Sr2Pd4In3Sn (P-4m2) | r2SCAN | electronic density of states at the Fermi level N(EF): 0.44 per eV per atom
Sr2CoAuN (P4/mmm) | r2SCAN (remark: metallic, and in good metals electrons carry most of the heat) | bulk/shear modulus ratio: 1.86 | longitudinal speed of sound: 4.10 km s⁻¹ | transverse speed of sound: 2.29 km s⁻¹ | mean sound speed: 2.55 km s⁻¹ | Debye temperature θD: 276 K | κ_min: 0.64 W/(m·K)
hexagonal Cu3BrCl3 (P6_3/m) | r²SCAN+U+rVV10 | average Bader volume of Cu: 14.3 Å3 | average Bader volume of Br: 32.2 Å3 | average Bader volume of Cl: 28.5 Å3
LaRhPd4 (Cmmm) | r2SCAN | R(450 nm): 57 % | R(550 nm): 58 % | R(633 nm): 60 % | R(650 nm): 60 %
triclinic C14H21NO4 (P-1) | r²SCAN+rVV10 shifted to the HSE06 gap | RI at 589 nm (53° from the c axis): 1.54 | RI at 589 nm (37° from the c axis): 1.79 | refractive index at 589 nm in a direction 40° from the b axis: 2.06
Ra2NbVO6 (I4/mmm) | r²SCAN+U | V-site Vzz: -6.77 ×10²¹ V/m² | asymmetry parameter η of the V EFG tensor: 0.00 | V quadrupolar coupling magnitude: 8.51 MHz | highest nuclear quadrupole resonance frequency of vanadium: 1.82 MHz
monoclinic FrTaCl6 (C2/c) | r²SCAN+rVV10 | heat of formation: -1.91 eV/atom
tetragonal YCrO4 (I4_122) | r²SCAN+U | computed bandgap energy: 0.39 eV